Calculated properties

## H/Si(110) (H-capped everywhere but the reacting site), band of the bend of GeH bonded to Ge and two Si (2 modes per cell) at the reacting site after the step SiH3CH3(g) → SiH2CH3* + H* (at two bonded surface atoms (bare Ge and bare Ge)), cell area 1.3 nm²
PBEsol results
remark: not checked against measurements; the product may have lower forms
I_IR per cell (E ⊥ surface): 0.8 km/mol

## α-Al₂O₃ [R3̄c, #167], pair made of a Ca-on-Al substitution and an Y-on-Al substitution, charge 0, spin 1/2, about C1 symmetry, nucleus: Al with 6 O at 1.84 to 1.98 Å, 1.98 Å from the atom with the most spin
DD-PBE0 on HSE06 geometries results
remark: the isotropic part lacks core polarization
²⁷Al Fermi contact coupling A_iso: -13.2 MHz
²⁷Al dipolar hyperfine coupling b (A_∥ = a_iso + 2b): 1.84 MHz

## cubic Y₂O₃, pair made of a Si-on-Y substitution and an O vacancy defect, q = +1, 6-fold coordinated Y site, host Y–O bond lengths 2.25–2.33 Å
r2SCAN results
q_Bader(Y) for one atom 3.1 Å from the defect center: 2.12 e
mean Bader charge on 2 O atoms at 3.4 Å from the defect centre: -1.48 e
q_Bader(O) for one atom 3.5 Å from the defect center: -1.48 e
q_Bader(Y) for one atom 3.7 Å from the defect center: 2.21 e
mean Bader charge on 2 Y atoms at 3.9 Å from the defect centre: 2.21 e
q_Bader(O) for one atom 3.9 Å from the defect center: -1.46 e

## gaseous Ti(NH2)2(NMe2), name: diamido(dimethylamido)titanium
binary-encounter-Bethe (BEB) theory on Hartree-Fock orbitals with an ωB97M-V threshold results
remark: not checked against measurements
total electron-impact ionization cross section Q_ion(8 eV): 0.156 Å²
total electron-impact ionization cross section Q_ion(10 eV): 0.444 Å²
total electron-impact ionization cross section Q_ion(12 eV): 1.25 Å²